Calculated properties

corundum (aluminum oxide), complex formed by a carbon dopant on an oxygen site and an yttrium dopant on an aluminum site, charge 0, spin 1, about C1 symmetry; DD-PBE0 on HSE06 geometries (remark: such values missed their lab check; not corrected for spin contamination; values under 150 MHz may be the supercell's); DSS 21854 MHz; unsigned ZFS E value (electron spin dipolar term only) 112 MHz
C [Fd-3m], Be on C's site next to Mg on C's site, charge 0, spin 1, about C3v symmetry; r2SCAN on HSE06 geometries (remark: such values missed their lab check; not corrected for spin contamination); DSS 2308 MHz; unsigned ZFS E value (electron spin dipolar term only) 0.00 MHz
4H-SiC [P63mc], Be on Si's site next to Mg on Si's site, 4H polytype, charge 0, spin 1, on the hexagonal site of Si and the hexagonal site of Si, about C1 symmetry; HSE06 (remark: such values missed their lab check; may be spin-contaminated; not corrected for spin contamination); DSS 1737 MHz; unsigned ZFS E value (electron spin dipolar term only) 333 MHz